Formula; Space group; Theory; Remark; Result
MgScRh4; F-43m; HSE12+SOC; -; DOS near E_F (about ±0.2 eV) 0.548 states/eV per atom
Fe2H2OS2Sr2; No. 139; TM; doubtful: it includes the strain energy of another functional's geometry; heat of formation -1.06 eV/atom
In2NiPd5Sn4; No. 71; r²SCAN; -; "density ρ 9.023 g cm⁻³; average nearest-neighbor distance ⟨d_NN⟩ 2.707 Å; a 5.624 Å; unit cell dimension b 8.786 Å; lattice parameter c 9.648 Å; average distance from Ni to its 10 nearest neighbors 2.733 Å"
AcCs2LaSSe3; No. 6; HSE06; -; volume per atom 36.7 Å3/atom